Calculated properties

Task: estimate the r2SCAN+rVV10 result for wurtzite-structure ZnO with 25% of its cation sites occupied by Cd ((0001) film, ε_xx = ε_yy = -3%, single SQS cell (Zn36Cd12O48)).
Answer: mean Bader charge of Zn 1.28 e, mean Bader charge of Cd 1.21 e and mean Bader charge of O -1.27 e

Q: What does r2SCAN+rVV10 give for layered hexagonal (held flat) ZnO with Cd on 8.33% of the cation sites (clamped to the wurtzite phase's (0001) plane at -2% biaxial strain, one quasi-random Zn44Cd4O48 cell)?
A: The mean Bader charge of Zn is 1.27 e, the mean Bader charge of Cd is 1.25 e and the mean Bader charge of O is -1.27 e.